Simulation summary

Calculations on the (211) surface of Fe2CoNi (Fm-3m) with DFT (r2SCAN) yield a surface energy γ of 2.4 J/m^2.

Calculations on cubic ordered Sn0.5Ge0.5 (#216) with r²SCAN+rVV10 yield a heat of formation of 0.0 eV atom⁻¹.